First-principles data

Formula & System & Theory & Remark & Permittivity between fields of ±1 MV/cm (along a) & Polarization induced by 1 MV/cm (along a) [μC/cm²] & Energy density stored at 1 MV/cm (along a) [J/cm³] \\
\hline
8-formula-unit SrZrO$_3$ perovskite supercell with 1 Zn substituted for Sr & σ = 0, SG Pm, a$_{pc}$ ≤ b$_{pc}$ ≤ c$_{pc}$, single-domain, T = 0 K, constant strain & LDA & not checked against measurements & 29.0 & 2.48 & 1.24 \\